Calculations on NaTeBr4 in Cccm with r²SCAN+rVV10 yield an unscreened plasma frequency of 4.30 eV, an rms Fermi velocity ⟨v_F²⟩^(1/2) of 12.7 ×10⁵ m/s, a figure of merit ρ_0λ of 33.9 ×10⁻¹⁶ Ω m², a lowest plasma frequency ω_p of 0.17 eV, a largest principal plasma frequency of 5.38 eV and a ρλ along the most favorable axis of 21.6 ×10⁻¹⁶ Ω m².

Calculations on intermetallic LaY2Pd in Cmcm with DFT-r2SCAN yield an unscreened plasma frequency of 2.40 eV, an rms Fermi velocity ⟨v_F²⟩^(1/2) of 2.71 ×10⁵ m/s, a figure of merit ρ_0λ of 25.0 ×10⁻¹⁶ Ω m², a lowest plasma frequency ω_p of 2.07 eV, a largest principal plasma frequency of 2.64 eV and a ρλ along the most favorable axis of 21.8 ×10⁻¹⁶ Ω m².

Calculations on AgSb2TeS3 in R-3m with r²SCAN+rVV10 yield an unscreened plasma frequency of 1.82 eV, an rms Fermi velocity ⟨v_F²⟩^(1/2) of 3.05 ×10⁵ m/s, a figure of merit ρ_0λ of 49.8 ×10⁻¹⁶ Ω m², a lowest plasma frequency ω_p of 1.70 eV, a largest principal plasma frequency of 1.87 eV and a ρλ along the most favorable axis of 44.5 ×10⁻¹⁶ Ω m².

With DFT-r2SCAN, we obtain for intermetallic LaCoCu in P21/c an unscreened plasma frequency of 2.10 eV, an rms Fermi velocity ⟨v_F²⟩^(1/2) of 2.13 ×10⁵ m/s, a figure of merit ρ_0λ of 25.8 ×10⁻¹⁶ Ω m², a lowest plasma frequency ω_p of 1.97 eV, a largest principal plasma frequency of 2.17 eV and a ρλ along the most favorable axis of 24.4 ×10⁻¹⁶ Ω m².

With DFT-r2SCAN, we obtain for intermetallic TiNbGaAl in Pmmm an unscreened plasma frequency of 5.25 eV, an rms Fermi velocity ⟨v_F²⟩^(1/2) of 5.62 ×10⁵ m/s, a figure of merit ρ_0λ of 10.7 ×10⁻¹⁶ Ω m², a lowest plasma frequency ω_p of 5.05 eV, a largest principal plasma frequency of 5.46 eV and a ρλ along the most favorable axis of 9.61 ×10⁻¹⁶ Ω m².

With DFT-r2SCAN, we obtain for PuAl2 in Fd-3m an unscreened plasma frequency of 4.20 eV, an rms Fermi velocity ⟨v_F²⟩^(1/2) of 4.59 ×10⁵ m/s, a figure of merit ρ_0λ of 14.9 ×10⁻¹⁶ Ω m² and a current spin polarization of -30 %.

With r²SCAN+rVV10, we obtain for AuBrI in P-1 an unscreened plasma frequency of 2.85 eV, an rms Fermi velocity ⟨v_F²⟩^(1/2) of 4.48 ×10⁵ m/s, a figure of merit ρ_0λ of 29.2 ×10⁻¹⁶ Ω m², a lowest plasma frequency ω_p of 0.32 eV, a largest principal plasma frequency of 4.07 eV and a ρλ along the most favorable axis of 13.9 ×10⁻¹⁶ Ω m².

Calculations on LiCaSnN in I4mm with DFT-r2SCAN yield an unscreened plasma frequency of 4.93 eV, an rms Fermi velocity ⟨v_F²⟩^(1/2) of 8.48 ×10⁵ m/s, a figure of merit ρ_0λ of 18.5 ×10⁻¹⁶ Ω m², a lowest plasma frequency ω_p of 2.12 eV, a largest principal plasma frequency of 5.85 eV and a ρλ along the most favorable axis of 13.5 ×10⁻¹⁶ Ω m².

Calculations on intermetallic Ti5NbZn6 in Immm with DFT-r2SCAN yield an unscreened plasma frequency of 3.54 eV, an rms Fermi velocity ⟨v_F²⟩^(1/2) of 3.75 ×10⁵ m/s, a figure of merit ρ_0λ of 15.4 ×10⁻¹⁶ Ω m², a lowest plasma frequency ω_p of 2.49 eV, a largest principal plasma frequency of 4.71 eV and a ρλ along the most favorable axis of 8.40 ×10⁻¹⁶ Ω m².

With DFT-r2SCAN, we obtain for Sc8InS4 in I4/m an unscreened plasma frequency of 1.99 eV, an rms Fermi velocity ⟨v_F²⟩^(1/2) of 3.04 ×10⁵ m/s, a figure of merit ρ_0λ of 42.1 ×10⁻¹⁶ Ω m², a lowest plasma frequency ω_p of 1.62 eV, a largest principal plasma frequency of 2.57 eV and a ρλ along the most favorable axis of 27.0 ×10⁻¹⁶ Ω m².

Calculations on intermetallic BaZn3Ga4 in P4/mmm with DFT-r2SCAN yield an unscreened plasma frequency of 5.59 eV, an rms Fermi velocity ⟨v_F²⟩^(1/2) of 8.14 ×10⁵ m/s, a figure of merit ρ_0λ of 14.2 ×10⁻¹⁶ Ω m², a lowest plasma frequency ω_p of 3.18 eV, a largest principal plasma frequency of 6.46 eV and a ρλ along the most favorable axis of 10.8 ×10⁻¹⁶ Ω m².

Calculations on intermetallic V6MnNi in Pm-3 with DFT-r2SCAN yield an unscreened plasma frequency of 3.65 eV, an rms Fermi velocity ⟨v_F²⟩^(1/2) of 2.70 ×10⁵ m/s, a figure of merit ρ_0λ of 10.7 ×10⁻¹⁶ Ω m² and a current spin polarization of -8 %.

Calculations on intermetallic LaCo2Sn2 in P4/nmm with DFT-r2SCAN yield an unscreened plasma frequency of 2.06 eV, an rms Fermi velocity ⟨v_F²⟩^(1/2) of 2.39 ×10⁵ m/s, a figure of merit ρ_0λ of 31.8 ×10⁻¹⁶ Ω m², a lowest plasma frequency ω_p of 1.82 eV, a largest principal plasma frequency of 2.17 eV and a ρλ along the most favorable axis of 28.4 ×10⁻¹⁶ Ω m².

With DFT-r2SCAN, we obtain for TiTa3Fe8 in R3m an unscreened plasma frequency of 3.29 eV, an rms Fermi velocity ⟨v_F²⟩^(1/2) of 2.55 ×10⁵ m/s, a figure of merit ρ_0λ of 12.8 ×10⁻¹⁶ Ω m², a lowest plasma frequency ω_p of 2.92 eV, a largest principal plasma frequency of 3.46 eV and a ρλ along the most favorable axis of 11.3 ×10⁻¹⁶ Ω m².

Calculations on the tantalum nickel sulfide Ta4Ni3S16 in C2/m with r²SCAN+rVV10 yield an unscreened plasma frequency of 0.98 eV, an rms Fermi velocity ⟨v_F²⟩^(1/2) of 2.11 ×10⁵ m/s, a figure of merit ρ_0λ of 128 ×10⁻¹⁶ Ω m², a lowest plasma frequency ω_p of 0.31 eV, a largest principal plasma frequency of 1.54 eV and a ρλ along the most favorable axis of 59.6 ×10⁻¹⁶ Ω m².

With DFT-r2SCAN, we obtain for Sc2HfGa6 in P6/mmm an unscreened plasma frequency of 4.73 eV, an rms Fermi velocity ⟨v_F²⟩^(1/2) of 7.23 ×10⁵ m/s, a figure of merit ρ_0λ of 16.3 ×10⁻¹⁶ Ω m², a lowest plasma frequency ω_p of 3.78 eV, a largest principal plasma frequency of 6.21 eV and a ρλ along the most favorable axis of 9.93 ×10⁻¹⁶ Ω m².

With DFT-r2SCAN, we obtain for intermetallic Sc2CoCu in P4/mmm an unscreened plasma frequency of 5.20 eV, an rms Fermi velocity ⟨v_F²⟩^(1/2) of 5.16 ×10⁵ m/s, a figure of merit ρ_0λ of 10.1 ×10⁻¹⁶ Ω m², a lowest plasma frequency ω_p of 4.99 eV, a largest principal plasma frequency of 5.30 eV and a ρλ along the most favorable axis of 9.77 ×10⁻¹⁶ Ω m².

Calculations on antifluorite diberyllium boride with DFT-r2SCAN yield an unscreened plasma frequency of 9.19 eV, an rms Fermi velocity ⟨v_F²⟩^(1/2) of 10.4 ×10⁵ m/s and a figure of merit ρ_0λ of 6.15 ×10⁻¹⁶ Ω m².

With r²SCAN+rVV10, we obtain for intermetallic Ba2NiBi5 in I4mm an unscreened plasma frequency of 3.69 eV, an rms Fermi velocity ⟨v_F²⟩^(1/2) of 6.03 ×10⁵ m/s, a figure of merit ρ_0λ of 23.8 ×10⁻¹⁶ Ω m², a lowest plasma frequency ω_p of 2.88 eV, a largest principal plasma frequency of 4.03 eV and a ρλ along the most favorable axis of 20.4 ×10⁻¹⁶ Ω m².

Calculations on the calcium aluminum silicide Ca2AlSi3 in Imm2 with DFT-r2SCAN yield an unscreened plasma frequency of 4.17 eV, an rms Fermi velocity ⟨v_F²⟩^(1/2) of 7.04 ×10⁵ m/s, a figure of merit ρ_0λ of 20.6 ×10⁻¹⁶ Ω m², a lowest plasma frequency ω_p of 3.26 eV, a largest principal plasma frequency of 5.42 eV and a ρλ along the most favorable axis of 12.3 ×10⁻¹⁶ Ω m².

Calculations on intermetallic Mg3Pd4Ag in R-3m with DFT-r2SCAN yield an unscreened plasma frequency of 6.00 eV, an rms Fermi velocity ⟨v_F²⟩^(1/2) of 7.42 ×10⁵ m/s, a figure of merit ρ_0λ of 11.3 ×10⁻¹⁶ Ω m², a lowest plasma frequency ω_p of 5.99 eV, a largest principal plasma frequency of 6.02 eV and a ρλ along the most favorable axis of 11.3 ×10⁻¹⁶ Ω m².

With DFT-r2SCAN, we obtain for intermetallic FeCo7 in Fmmm an unscreened plasma frequency of 6.81 eV, an rms Fermi velocity ⟨v_F²⟩^(1/2) of 5.74 ×10⁵ m/s, a figure of merit ρ_0λ of 7.86 ×10⁻¹⁶ Ω m², a lowest plasma frequency ω_p of 6.64 eV, a largest principal plasma frequency of 7.04 eV and a ρλ along the most favorable axis of 7.06 ×10⁻¹⁶ Ω m².

Calculations on BaCrS3 in Pnma with DFT-r2SCAN yield an unscreened plasma frequency of 0.60 eV, an rms Fermi velocity ⟨v_F²⟩^(1/2) of 1.30 ×10⁵ m/s, a figure of merit ρ_0λ of 207 ×10⁻¹⁶ Ω m², a lowest plasma frequency ω_p of 0.53 eV, a largest principal plasma frequency of 0.68 eV and a ρλ along the most favorable axis of 155 ×10⁻¹⁶ Ω m².

Calculations on Ti3Ru4In in R-3m with DFT-r2SCAN yield an unscreened plasma frequency of 3.74 eV, an rms Fermi velocity ⟨v_F²⟩^(1/2) of 3.58 ×10⁵ m/s, a figure of merit ρ_0λ of 14.3 ×10⁻¹⁶ Ω m², a lowest plasma frequency ω_p of 3.69 eV, a largest principal plasma frequency of 3.84 eV and a ρλ along the most favorable axis of 13.3 ×10⁻¹⁶ Ω m².